First-principles data

LAK on r²SCAN geometries run on a-InGaZnO4 model prepared by cooling at 3 K/ps, O atom (bonded to 3 Ga; 2.73 Å from the defect) at an O vacancy (charge +2; the missing O was bonded to 1 In, 1 Ga and 1 Zn; nearest metals Ga at 2.2 Å, In at 2.3 Å, Zn at 2.3 Å, Zn at 2.7 Å and Zn at 3.2 Å) (remark: such values missed their lab check; a learned potential made the glass) finished: quadrupole coupling C_Q of ¹⁷O = 4.85 MHz
LAK on r²SCAN geometries run on a-InGaZnO (In:Ga:Zn = 2:1:1), O atom (bonded to 1 In, 1 Ga and 1 Zn; 3.07 Å from the defect) at an O vacancy holding one H (charge +1; as H on metal; the missing O was bonded to 1 In and 2 Ga; nearest metals Ga at 1.8 Å, In at 2.0 Å, Ga at 2.7 Å, Zn at 3.2 Å and In at 3.3 Å) (remark: such values missed their lab check; a learned potential made the glass) finished: quadrupole coupling C_Q of ¹⁷O = 5.21 MHz
LAK on r²SCAN geometries run on amorphous Ga-Zn-O with Ga:Zn = 1:2, O atom (bonded to 1 Ga and 2 Zn; 3.64 Å from the defect) at interstitial H (charge +1; as a hydroxyl; nearest metals Ga at 2.4 Å, Zn at 2.5 Å, Zn at 2.6 Å, Ga at 2.8 Å and Zn at 3.1 Å) (remark: such values missed their lab check; a learned potential made the glass) finished: quadrupole coupling C_Q of ¹⁷O = 4.19 MHz
LAK on r²SCAN geometries run on a-InGaZnO (In:Ga:Zn = 1:2:1), O atom (bonded to 1 Ga and 2 Zn; 3.22 Å from the defect) at an O vacancy (charge +2; the missing O was bonded to 1 In and 2 Ga; nearest metals Ga at 2.1 Å, In at 2.4 Å, Ga at 2.5 Å, Ga at 3.2 Å and Ga at 3.4 Å) (remark: such values missed their lab check; a learned potential made the glass) finished: quadrupole coupling C_Q of ¹⁷O = 3.60 MHz
LAK on r²SCAN geometries run on a-InGaZnO (In:Ga:Zn = 1:1:2), O atom (bonded to 1 Ga and 2 Zn; 3.27 Å from the defect) at interstitial H (charge +1; as a hydroxyl; nearest metals Ga at 2.4 Å, Ga at 2.6 Å, In at 2.8 Å, Zn at 3.1 Å and In at 3.3 Å) (remark: such values missed their lab check; a learned potential made the glass) finished: quadrupole coupling C_Q of ¹⁷O = 4.65 MHz
r²SCAN run on a-InGaZnO (In:Ga:Zn = 10:1:1), O atom (bonded to 4 In; 3.20 Å from the defect) at an O vacancy holding one H (charge +1; as H on metal; the missing O was bonded to 4 In; nearest metals In at 2.2 Å, In at 2.2 Å, In at 2.3 Å, In at 2.3 Å and In at 3.4 Å) (remark: such values missed their lab check; a learned potential made the glass) finished: quadrupole coupling C_Q of ¹⁷O = 1.88 MHz, field-gradient asymmetry η = 0.63
r²SCAN run on amorphous In-Zn-O with In:Zn = 1:1, O atom (bonded to 1 In and 4 Zn; to 1 In and 3 Zn without the defect; 2.86 Å from the defect) at an O vacancy holding one H (charge +1; as H on metal; the missing O was bonded to 1 In and 3 Zn; nearest metals Zn at 1.9 Å, In at 1.9 Å, Zn at 2.1 Å, Zn at 2.6 Å and Zn at 3.3 Å) (remark: such values missed their lab check; a learned potential made the glass) finished: quadrupole coupling C_Q of ¹⁷O = -2.32 MHz, field-gradient asymmetry η = 0.82
r²SCAN run on a-InGaZnO (In:Ga:Zn = 4:2:3), O atom (bonded to 3 In at 2.08 to 2.09 Å), no defects, quench #5 (remark: such values missed their lab check; a learned potential made the glass) finished: quadrupole coupling C_Q of ¹⁷O = 4.95 MHz, field-gradient asymmetry η = 0.72
LAK on r²SCAN geometries run on a-InGaZnO (In:Ga:Zn = 2:3:1), O atom (bonded to 3 In and 1 Zn; 3.15 Å from the defect) at an O vacancy (charge 0; the missing O was bonded to 2 In, 1 Ga and 1 Zn; nearest metals Ga at 1.6 Å, In at 1.7 Å, Zn at 2.1 Å, In at 2.5 Å and In at 3.5 Å) (remark: such values missed their lab check; a learned potential made the glass) finished: quadrupole coupling C_Q of ¹⁷O = 2.27 MHz
r²SCAN run on amorphous In-Ga-Zn oxide (In:Ga:Zn = 1:3:6), O atom (neighbours Zn at 1.91 Å (which has 4 O), Zn at 1.92 Å (4 O), Zn at 2.02 Å (4 O), Zn at 2.16 Å (4 O); 2.51 Å from the defect) at an O vacancy holding two H (charge 0; as two H on metals; the missing O was bonded to 1 Ga and 3 Zn; nearest metals Ga at 1.9 Å, Zn at 2.0 Å, Zn at 2.0 Å, Zn at 2.3 Å and Ga at 3.4 Å) (remark: such values missed their lab check; a learned potential made the glass; the sign means little, as η is near 1) finished: quadrupole coupling C_Q of ¹⁷O = -2.48 MHz, field-gradient asymmetry η = 0.95